- Ru(0001), with a quarter layer of O in hcp hollows (2×2), MoOCl4 adsorbed, 1.01 nm² cell: r²SCAN+rVV10 nearest-neighbour distance from the molecule's Mo to surface O 2.06 Å, nearest-neighbour distance from the molecule's Mo to surface Ru 2.78 Å, nearest-neighbour distance from the molecule's Cl to surface Ru 2.44 Å, maximum adsorption-induced Mo–Cl bond stretching in the molecule 16 %, sum of the Bader net atomic charges over the adsorbed molecule -0.66 e
- methylated amorphous SiO2 (a model of SiOCH), with 2.8 Si-CH3 and 1.4 OH per nm², MoOCl4 adsorbed, 1.45 nm² cell: r²SCAN+rVV10 (remark: one patch of a glass that a learned potential made; the slab may have a lower form) nearest-neighbour distance from the molecule's Mo to surface O 2.50 Å, nearest-neighbour distance from the molecule's Cl to surface H 2.50 Å, sum of the Bader net atomic charges over the adsorbed molecule -0.02 e
- amorphous MoO3 with 4.1 OH/nm² (model of the native oxide on Mo), MoCl5 adsorbed, lateral cell area: 1.46 nm²: r²SCAN+rVV10 (remark: one patch of a glass that a learned potential made) nearest-neighbour distance from the molecule's Mo to surface O 2.08 Å, nearest-neighbour distance from the molecule's Cl to surface H 2.13 Å, maximum adsorption-induced Mo–Cl bond stretching in the molecule 7 %, sum of the Bader net atomic charges over the adsorbed molecule 0.04 e